hydroxylated α-Al2O3(0001), with 15.3 bridging OH per nm², Al atom (in CH3AlCl; bonded to C and Cl, and to 3 O of the surface) of the adsorbed product of the step O-H* + AlMe2Cl → O-AlMeCl* + CH4, coverage 0.73 per nm² by r²SCAN ΔSCF on r²SCAN+rVV10 geometries (remark: its lab check passed, but had no case like this; the product may have lower forms) -> core-level Al 2p3/2 binding-energy shift (relative to the substrate's own line) 0.28 eV, initial-state part of the Al 2p3/2 shift (relative to the substrate's own line) 0.10 eV, final-state (screening) part of the Al 2p3/2 shift (relative to the substrate's own line) 0.18 eV